First-principles data

Crystal & Space group & Theory & Density of electronic states g(E) within roughly 0.4 eV on either side of the Fermi level [states/eV per atom] \\
\hline
orthorhombic AlIr6Cd5 & Immm, #71 & r²SCAN+SOC & 0.747 \\